With GGA-PBEsol, we obtain for ScLuY2O6 (P-6m2) an elastic Debye temperature of 470.9 K.
Calculations on Al4Ni2TaTi (Pmm2) with r²SCAN yield an elastic Debye temperature of 409.4 K.
With GGA-PBEsol, we obtain for ordered In0.25Al0.75P (Pmm2) an elastic Debye temperature of 439.6 K.
Calculations on ordered Hf2Al0.75Ga0.25N (R-3m) with PET-OMat-S (machine-learned potential) yield an elastic Debye temperature of 352.7 K.
With PET-OMat-S (machine-learned potential), we obtain for Ni3PdPt4Sn4 (Cm) an elastic Debye temperature of 218.9 K.
With GGA-PBEsol, we obtain for Ag3Rb2CsAs2 (R-3m) an elastic Debye temperature of 155.1 K.
Calculations on NbV3O10 (P1) with PET-OMAD-S (machine-learned potential) yield an elastic Debye temperature of 456.9 K.
Calculations on Y6Zn5Al (Cmmm) with GGA-PBEsol yield an elastic Debye temperature of 304.9 K.
With r²SCAN, we obtain for MnV2Zr (Immm) an elastic Debye temperature of 322.9 K.
With MACE-MPA-0 (machine-learned potential), we obtain for ordered Ga0.5Al0.5P0.5Sb0.5 (Cm) an elastic Debye temperature of 322.5 K.
With SevenNet-0 (machine-learned potential), we obtain for MgCa2Te2S (Immm) an elastic Debye temperature of 261.0 K.
With GGA-PBEsol, we obtain for NbHf2B6 (P6/mmm) an elastic Debye temperature of 751.0 K.
With MACE-MPA-0 (machine-learned potential), we obtain for Ru2CoNb3Si3 (Amm2) an elastic Debye temperature of 464.1 K.
With GGA-PBEsol, we obtain for Ni6Pt5V (Immm) an elastic Debye temperature of 364.8 K.
With GGA-PBEsol, we obtain for Co2RhSc3Ge3 (Amm2) an elastic Debye temperature of 449.4 K.
Calculations on Sc2InGaO6 (R-3) with GGA-PBEsol yield an elastic Debye temperature of 525.5 K.
Calculations on In3Pt5 (Pbam) with r²SCAN yield an elastic Debye temperature of 215.8 K.
Calculations on BaSr2Au3Zn6Ga3 (Fmm2) with MACE-MPA-0 (machine-learned potential) yield an elastic Debye temperature of 185.6 K.
Calculations on GaPt2Zr2 (C2/c) with GGA-PBEsol yield an elastic Debye temperature of 264.3 K.
With GGA-PBEsol, we obtain for FrAgS (Cmcm) an elastic Debye temperature of 99.49 K.
With GGA-PBEsol, we obtain for Pt5Cu2Ga (Pbam) an elastic Debye temperature of 278.9 K.
Calculations on RhNaS2 (P-3m1) with GGA-PBEsol yield an elastic Debye temperature of 367.4 K.
Calculations on CuAl2Se3I (Cm) with GGA-PBEsol yield an elastic Debye temperature of 247.1 K.
Calculations on TlCaSbCl6 (P312) with GGA-PBEsol yield an elastic Debye temperature of 136.2 K.
Calculations on Zn8Au3AgTi4 (I4/mmm) with MACE-MPA-0 (machine-learned potential) yield an elastic Debye temperature of 293.0 K.
Calculations on Bi3Pt2Mg8 (Cmmm) with GGA-PBEsol yield an elastic Debye temperature of 208.8 K.
Calculations on InAl4PAs4 (Cm) with PET-OMAD-S+D3(BJ) (machine-learned potential) yield an elastic Debye temperature of 340.9 K.
With PET-OMat-S+D3(BJ) (machine-learned potential), we obtain for GaWSe4 (C2/m) an elastic Debye temperature of 219.7 K.
With MACE-MPA-0+D3(BJ) (machine-learned potential), we obtain for AlTlAgCuS4 (I-4) an elastic Debye temperature of 219.0 K.
With GGA-PBEsol, we obtain for Y6As5Bi (C2/m) an elastic Debye temperature of 316.5 K.
With PET-OMat-S (machine-learned potential), we obtain for ordered PbSnSTe0.75Se0.25 (Cm) an elastic Debye temperature of 159.8 K.
Calculations on NbZr2Hf2N5 (Imm2) with GGA-PBEsol yield an elastic Debye temperature of 582.3 K.